- hexagonal close-packed Lu, +3% biaxial strain in the (11-20) plane: HSE12 (remark: without LO-TO splitting) highest-frequency Γ mode without LO–TO splitting 110 1/cm
- Ga₃V₂Ti (#65), +1.2% uniaxial strain along [010]: DFT-PBEsol (remark: without LO-TO splitting) highest-frequency Γ mode without LO–TO splitting 316 1/cm
- BaCa2SeO6 (R-3), +2% biaxial strain in the (0001) plane, other dimensions held: DFT-r2SCAN static k value 14.5
- Cr3Si-type PtTa₃: DFT-HSE06 bulk modulus 244 GPa
- SrSiO₃ (#148): PBEsol+SOC theoretical electronic band gap 5.04 eV
- Ag2ScInS4 (I-4): vdW-DF-C09 V/N 24.0 Å³/atom
- Ta3W2V (P4/mmm): DFT (LDA) DOS within ~0.2 eV of E_F 0.981 states/eV per atom
- B2Al2P3Sb (R3m): DFT-r2SCAN (remark: without LO-TO splitting) highest-frequency Γ mode without LO–TO splitting 749 1/cm